| Formula | Space group | Case | Method | Volume [Å³/atom] |
|---|---|---|---|---|
| Zr4PdPtSi4 | C2/m | - | PET-OMat-S (machine-learned potential) | 17.1 |
| Mg₂SeTe | No. 160 | under biaxial strain of -2.4% in the (0001) plane | PET-OMat-S (machine-learned potential) | 29.7 |